crystal & symmetry & method & remark & ΔE vs. BCC [meV per atom] \\
\hline
sodium & C2/m & WC & doubtful: it includes the strain energy of another functional's geometry & -1.40 \\
hcp rubidium & - & DFT-PBE & doubtful: it includes the strain energy of another functional's geometry & 4.79 \\